DFT results

When Pd8Ga [I4/mmm] is calculated with GFN1-xTB (tight binding), the modulus of rigidity (Hill average) is 19.31 GPa, the isotropic Young's modulus in the Voigt–Reuss–Hill (VRH) scheme is 55.37 GPa, the C11 is 177.0 GPa, the C12 is 112.9 GPa, the C13 is 131.8 GPa and the C33 is 149.7 GPa.

We ran MACE-MPA-0 (machine-learned potential) on MnCo4 [I4/m] and found that its modulus of rigidity (Hill average) is 82.83 GPa, its isotropic Young's modulus in the Voigt–Reuss–Hill (VRH) scheme is 208.0 GPa, its C11 is 228.2 GPa, its C12 is 74.43 GPa, its C13 is 117.1 GPa and its C33 is 203.5 GPa.

When ZnCd4S2Te3 [R3m] is calculated with GGA-PBEsol, the modulus of rigidity (Hill average) is 16.25 GPa, the isotropic Young's modulus in the Voigt–Reuss–Hill (VRH) scheme is 43.87 GPa, the C11 is 74.10 GPa, the C12 is 36.46 GPa, the C13 is 33.33 GPa and the C33 is 84.21 GPa.

When RbK3Se2 [P-4m2] is calculated with PET-OMAD-S (machine-learned potential), the modulus of rigidity (Hill average) is 6.62 GPa, the isotropic Young's modulus in the Voigt–Reuss–Hill (VRH) scheme is 17.56 GPa, the C11 is 25.43 GPa, the C12 is 13.40 GPa, the C13 is 11.71 GPa and the C33 is 27.37 GPa.

When InGa4Al2Sb7 [R3m] is calculated with PET-OMat-S (machine-learned potential), the modulus of rigidity (Hill average) is 26.24 GPa, the isotropic Young's modulus in the Voigt–Reuss–Hill (VRH) scheme is 65.49 GPa, the C11 is 81.76 GPa, the C12 is 25.37 GPa, the C13 is 21.21 GPa and the C33 is 90.85 GPa.

When Zr2TaNbO8F2 [P2] is calculated with SevenNet-l3i5 (machine-learned potential), the modulus of rigidity (Hill average) is 56.78 GPa, the isotropic Young's modulus in the Voigt–Reuss–Hill (VRH) scheme is 149.7 GPa, the ω_max(Γ) of the simulation cell is 855.3 1/cm, the alloy formation enthalpy from the P2221 parent compounds ZrNbO4F and ZrTaO4F is 0.494 meV/atom, the VRH Poisson's ratio is 0.318 and the longitudinal sound speed in the polycrystalline material is 6.319 km s⁻¹.

When Pd2AgSn2 [P-3m1] is calculated with PET-OMAD-S (machine-learned potential), the modulus of rigidity (Hill average) is 24.33 GPa, the isotropic Young's modulus in the Voigt–Reuss–Hill (VRH) scheme is 67.71 GPa, the C11 is 130.0 GPa, the C12 is 96.92 GPa, the C13 is 71.91 GPa and the C33 is 201.9 GPa.

When GaN [P42/mnm] is calculated with GGA-PBEsol, the modulus of rigidity (Hill average) is 88.41 GPa, the isotropic Young's modulus in the Voigt–Reuss–Hill (VRH) scheme is 227.1 GPa, the energy relative to wurtzite is 57.11 meV/atom, the VRH Poisson's ratio is 0.284 and the empirically estimated Vickers hardness is 13.35 GPa. As measured, GaN (P63mc) has a shear modulus of 120 GPa (isotropic average), a Young's modulus of 295 GPa (nanoindentation) and a Poisson's ratio of 0.183 (298 K). As measured, GaN (phase not stated) has a Vickers hardness of 12 GPa (298 K, load 2 N).